At the PET-OMat-S+D3(BJ) (machine-learned potential) level, half-Heusler HfIrAs (space group F-43m) shows a bulk modulus B$_0$ of 154 GPa.
According to GGA-PBEsol, an aluminum-on-tin substitution (site 2 of 2) in tetragonal ordered Hg$_{0.5}$Zn$_{0.5}$SnSb$_2$ (space group #82) (1/8 substitution) has a substitution energy of -0.12 eV.
At the r2SCAN+rVV10 level, the (11-20) face of trigonal CrMgRbF$_6$ (space group #149) (5.2 Å thin film) shows an IP of 6.57 eV.
According to GFN1-xTB (tight binding), hexagonal IrRu$_9$ (space group #187) has a second-order elastic constant C$_{44}$ of 117.2 GPa and a Poisson's ratio from the Hill-averaged bulk and shear moduli of 0.233.